RbNaS [P4/nmm, #129], positive charge carriers (holes)
functional: r2SCAN with spin–orbit coupling
thermopower S with 1e+18 carriers/cm³ at 600 K: 761 μV K⁻¹
thermopower S with 1e+19 carriers/cm³ at 600 K: 563 μV K⁻¹
thermopower S with 1e+20 carriers/cm³ at 600 K: 368 μV K⁻¹
thermopower S with 1e+21 carriers/cm³ at 600 K: 194 μV K⁻¹

FeSb2O6 [P42/mnm, #136]
functional: r2SCAN+U
remark: may be too low, without LO-TO splitting
high-frequency edge of the phonon DOS: 777 cm⁻¹

MgZnS2 [P3m1], at 300 K
functional: r2SCAN
phonon thermal conductivity along the a axis: 19 W/m-K
phonon thermal conductivity along b: 19 W/m-K
phonon thermal conductivity parallel to c: 15 W/m-K

Ba2YSe3 [C2/m]
functional: r2SCAN+rVV10
one-dimensional rms displacement of Ba atoms at 0 K: 0.039 angstrom
one-dimensional rms displacement of Y atoms at 0 K: 0.042 angstrom
one-dimensional rms displacement of Se atoms at 0 K: 0.043 angstrom

Sr3CaMn2O8 [P4mm, #99]
functional: r2SCAN+U
high-frequency edge of the phonon DOS: 813 cm⁻¹
highest LO phonon frequency at Γ: 725 cm⁻¹
mean phonon frequency: 318 cm⁻¹
Debye temperature Θ_D based on the mean phonon frequency ⟨ω⟩: 611 K
maximum phonon gap width Δω_max: 0 cm⁻¹
zero-point vibrational energy (ZPVE): 59.2 meV/atom

MgHgO2 [C2/c, #15], positive charge carriers (holes)
functional: r2SCAN with spin–orbit coupling
thermopower S with 1e+18 carriers/cm³ at 600 K: 720 μV K⁻¹
thermopower S with 1e+19 carriers/cm³ at 600 K: 522 μV K⁻¹
thermopower S with 1e+20 carriers/cm³ at 600 K: 326 μV K⁻¹
thermopower S with 1e+21 carriers/cm³ at 600 K: 148 μV K⁻¹

Sr2Zn2O2SeS [P3m1, #156], positive charge carriers (holes)
functional: r2SCAN with spin–orbit coupling
thermopower S with 1e+18 carriers/cm³ at 600 K: 550 μV K⁻¹
thermopower S with 1e+19 carriers/cm³ at 600 K: 353 μV K⁻¹
thermopower S with 1e+20 carriers/cm³ at 600 K: 171 μV K⁻¹
thermopower S with 1e+21 carriers/cm³ at 600 K: 67 μV K⁻¹

Sc2O2Se [P63/mmc, #194], positive charge carriers (holes)
functional: r2SCAN with spin–orbit coupling
maximum power factor divided by relaxation time at 300 K: 5.0 ×10¹⁰ W/(m K² s)
maximum power factor divided by relaxation time at 600 K: 16 ×10¹⁰ W/(m K² s)
maximum power factor divided by relaxation time at 900 K: 31 ×10¹⁰ W/(m K² s)

SrZrV2O8 [P-3m1], holes
functional: r2SCAN with spin–orbit coupling
maximum power factor divided by relaxation time at 300 K: 8.3 ×10¹⁰ W/(m K² s)
maximum power factor divided by relaxation time at 600 K: 26 ×10¹⁰ W/(m K² s)
maximum power factor divided by relaxation time at 900 K: 38 ×10¹⁰ W/(m K² s)

Ba5Nb4O15 [P-3m1, #164], oxygen 1s core state
functional: HSE06
binding energy E_B (E_VBM = 0): 526.20 eV

BaTiOF4 [Pbcm], electrons
functional: r2SCAN with spin–orbit coupling
remark: The electrons are so heavy that they may hop rather than move in bands, which the calculation assumes
thermopower S with 1e+18 carriers/cm³ at 600 K: -779 μV K⁻¹
thermopower S with 1e+19 carriers/cm³ at 600 K: -580 μV K⁻¹
thermopower S with 1e+20 carriers/cm³ at 600 K: -381 μV K⁻¹
thermopower S with 1e+21 carriers/cm³ at 600 K: -176 μV K⁻¹

BaAuScSe3 [P21/m]
functional: r2SCAN with spin–orbit coupling
remark: The undoped crystal's own electrons and holes change the coefficient by 10 μV/K or more up to 10¹⁹ per cm³ at 600 K and up to 10²⁰ at 900 K, and the second set's often at heavier doping and lower temperature too. Those values, of which some even have their sign reversed, hang on the gap, and on giving electrons and holes the same relaxation time. r2SCAN usually makes a gap too narrow. HSE06 gives these bands a gap of 0.87 eV
S_undoped(300 K) with DOS scattering: -33 μV K⁻¹
S_undoped(600 K) with DOS scattering: -88 μV K⁻¹
S_undoped(900 K) with DOS scattering: -119 μV K⁻¹